First-principles data

We ran GGA-PBE on pyrochlore cadmium pyroantimonate (remark: doubtful: it includes the strain energy of another functional's geometry) and found that its E_f is -1.32 eV per atom.
We ran HSE06@PBE on CdSnAl4O8 (F-43m) and found that its calculated energy gap is 2.04 eV.
When Co₂Ni₂VSi₃ (Pm, #6) is calculated with revPBE, the near-Fermi-level density of states (DOS, window half-width ≈ 0.2 eV) is 0.498 states/eV per atom.
We ran PBE+U on Eu4SrBr10 (R-3m) and found that its atomic volume is 34.3 Å³/atom.
We ran HSE06@PBE on 6H-ZnS (P63mc) (-1.5% uniaxial strain along [0001]) and found that its calculated energy gap is 3.18 eV. When unstrained ZnS (6H, P63mc) is measured, the band gap is 3.84 eV.
We ran HSE on CuAlSb₄O₁₂ (P2/m, #10) and found that its highest spin moment of any atom is 0.095 μB.
We ran DFT-LDA on In₂GaAlO₆ (Cm, #8) and found that its hole effective mass (harmonic mean over directions) is 2.638 m_0.
We ran GW (G₀W₀@PBE) on ordered Mg₀.₇₅Zn₀.₂₅O (Pm3̄m, #221) (+3.6% shear strain between [001] and [110]) and found that its calculated minimum vertical band gap is 5.002 eV.
We ran SCAN on zinc-blende gallium(III) antimonide (F4̄3m, #216) (at 2 GPa) (remark: doubtful: it includes the strain energy of another functional's geometry) and found that its H − H(R3̄m) is -359.4 meV per atom.
When a sheet of CdMg3O4 is calculated with GGA-PBEsol, the electron effective mass m* is 0.53 m_0.
When SnGeSiO₆ (Cc, #9) is calculated with SevenNet-0 (machine-learned potential), the VRH shear modulus G is 47.43 GPa, the E_Hill is 119.1 GPa, the isotropic Poisson ratio (VRH) is 0.256, the polycrystalline longitudinal sound velocity is 5.710 km/s, the transverse acoustic velocity v_T in polycrystalline form is 3.272 km/s and the θ_D^el is 458.6 K.
We ran DFT-LDA on Fe2IrPd3Ni2 (Pmmm) (remark: doubtful) and found that its near-Fermi-level density of states (DOS, window half-width ≈ 0.2 eV) is 1.201 states/eV per atom.
When Pt₂Ni₆GeSi₇ (Pm, #6) is calculated with SevenNet-0 (machine-learned potential), the frequency of the lowest Γ-point optical mode (negative values denote imaginary frequencies) is 46.82 cm-1.
We ran PBEsol+D3(BJ) on β-trisilicon tetranitride (-1% biaxial strain in the (0001) plane) and found that its calculated energy gap is 3.87 eV. In experiments on unstrained Si3N4 (amorphous), the band gap is 5.0 eV (stoichiometric).
We ran HSE06@PBE on ordered Sn₀.₂₅Si₀.₇₅O₂ (Cmmm, #65) (+3.38% shear strain between [010] and [001]) and found that its calculated minimum vertical band gap is 5.484 eV.
When PbSnHfTiO₆ (F4̄3m, #216) (at 3 GPa) is calculated with GGA-PBEsol, the calculated energy gap is 1.99 eV.
We ran DFT-LDA on WPt (P4/mmm, #123) and found that its near-Fermi-level density of states (DOS, window half-width ≈ 0.2 eV) is 0.723 states/eV per atom and its mean carrier speed at the Fermi energy is 4.773 10⁵ m/s.
When ordered W₀.₅Mo₀.₅O₃ (Pmm2, #25) (+1.5% uniaxial strain along [001], other dimensions held) is calculated with GGA-PBEsol, the mean NN distance is 1.816 Å, the shortest W–X distance (X in the first shell) is 1.760 Å and the maximum first-shell W–neighbour separation r_max is 1.902 Å.
When 2H-stannic sulfide is calculated with PBE+D3(BJ), the atomic volume is 22.5 Å³/atom.
When HfZrNiGe₄ (Cmcm, #63) is calculated with GGA-PBE, the a is 3.818 Å, the b-axis lattice constant is 32.98 Å and the lattice constant c is 3.803 Å.
We ran GGA-PBE on O3-NaScO₂ (R3̄m, #166) (-1.5% biaxial strain in the (0001) plane) and found that its calculated minimum vertical band gap is 4.672 eV.
We ran r²SCAN on AgCuRu₂ (Pmmm, #47) and found that its atomic volume is 14.1 Å³/atom.
We ran EAM (force field) on WMoCuAl5 (P4/mmm) (-1.6% biaxial strain in the (001) plane) and found that its atomic volume is 16.0 Å³/atom.
When HfSi₃C₂Ge₂ (P3m1, #156) is calculated with GGA-PBE, the atomic volume is 15.0 Å³/atom.
When a two-dimensional crystal of Mo₃S₅Te (+0.5% biaxial strain in its plane) is calculated with HSE06@PBE (remark: doubtful), the electron affinity is 3.25 eV.
When TaWS₂Se₂ (Pm, #6) is calculated with PBE+D3(BJ), the atomic volume is 19.4 Å³/atom.
We ran MEAM (force field) on FeMnNi (Fmm2, #42) (+2% uniaxial strain along [100], other dimensions held) and found that its strain energy is 2.867 meV per atom and its applied uniaxial stress (σ > 0 for tension) is 3.842 GPa.
We ran MACE-MPA-0 (machine-learned potential) on Ru₂CoNiSi₈ (C2/m, #12) (-1% biaxial strain in the (001) plane) and found that its atomic volume is 14.0 Å³/atom.
When Zn2AsH (P4/mmm) is calculated with HSE06+SOC, the calculated energy gap is 0.00 eV.
We ran MS2 on TaMoSe₃Te (P3m1, #156) and found that its near-Fermi-level density of states (DOS, window half-width ≈ 0.2 eV) is 0.587 states/eV per atom.
When Mg2HgZnTe4 (Cm) is calculated with GGA-PBE, the electron effective mass m* is 0.10 m_0.
We ran HSE03 on Y₂ScAlO₆ (R3̄, #148) and found that its calculated minimum vertical band gap is 5.875 eV.